According to PBEsol, ordered KI₀.₂₅Cl₀.₂₅Br₀.₅ in I4̄ ((001) in-plane biaxial strain of +2.25%) has a unit-cell edge length a of 7.615 angstrom, a D_calc of 2.036 g cm⁻³, a ⟨dNN⟩ of 3.100 angstrom, a distance from bromine to the closest atom in its first coordination shell of 3.147 angstrom and a longest Br bond length in the first coordination shell of 3.179 angstrom. At the HSE06 level, tetragonal silver indium selenide ((110) in-plane biaxial strain of +1.5%) shows a unit-cell edge length a of 6.172 angstrom, a c of 12.07 angstrom, a D_calc of 5.501 g cm⁻³, a ⟨dNN⟩ of 2.630 angstrom, a distance from silver to the closest atom in its first coordination shell of 2.685 angstrom and a longest Ag bond length in the first coordination shell of 2.698 angstrom. In the lab, unstrained AgInSe2 (chalcopyrite, I-42d) shows a = 6.102, c = 11.69 Å (298 K) and a density of 5.8 g/cm³. At the r2SCAN+rVV10 level, GeSbTe₃ in R3m (under uniaxial strain of -2.4% in the [11̄00] direction) shows a unit-cell edge length a of 4.031 angstrom, a c of 31.37 angstrom, a D_calc of 6.397 g cm⁻³, a ⟨dNN⟩ of 2.904 angstrom, a distance from tellurium to the closest atom in its first coordination shell of 2.769 angstrom and a longest Te bond length in the first coordination shell of 3.121 angstrom. At the r²SCAN level, AuV₂ in C2/m (under uniaxial strain of -2.4% in the [001] direction) shows a unit-cell edge length a of 9.400 angstrom, a length of lattice vector b of 3.214 angstrom, a c of 6.047 angstrom, a D_calc of 11.38 g cm⁻³, a ⟨dNN⟩ of 2.553 angstrom and a distance from gold to the closest atom in its first coordination shell of 2.718 angstrom. According to r2SCAN+D3(BJ), 1T-titanium disulfide has a unit-cell edge length a of 3.403 angstrom, a c of 5.698 angstrom, a D_calc of 3.254 g cm⁻³, a ⟨dNN⟩ of 2.415 angstrom, a distance from sulfur to the closest atom in its first coordination shell of 2.415 angstrom and a longest S bond length in the first coordination shell of 2.415 angstrom. Experiment gives TiS2 (P-3m1) a = 3.407, c = 5.695 Å (C6 (CdI2 type), 298 K, near-stoichiometric, slightly Ti-rich) and a density of 3.22 g/cm³ (approximate). According to r2SCAN+rVV10, AlB₃N₄ in Cm (under uniaxial strain of +1.6% in the [100] direction) has a unit-cell edge length a of 5.891 angstrom, a length of lattice vector b of 2.592 angstrom, a c of 9.138 angstrom, a D_calc of 2.796 g cm⁻³, a ⟨dNN⟩ of 1.512 angstrom and a distance from boron to the closest atom in its first coordination shell of 1.465 angstrom. At the HSE06 level, TlRb₂I₃ in Immm ((001) in-plane biaxial strain of -0.75%) shows a unit-cell edge length a of 5.146 angstrom, a length of lattice vector b of 7.272 angstrom, a c of 15.66 angstrom, a D_calc of 4.283 g cm⁻³, a ⟨dNN⟩ of 3.615 angstrom and a distance from thallium to the closest atom in its first coordination shell of 3.594 angstrom. At the r²SCAN level, In₃Mg in Fmmm shows a unit-cell edge length a of 6.486 angstrom, a length of lattice vector b of 6.379 angstrom, a c of 9.407 angstrom, a D_calc of 6.293 g cm⁻³, a ⟨dNN⟩ of 3.189 angstrom and a mean separation ⟨d⟩ between indium and its 12 closest neighbors of 3.253 angstrom.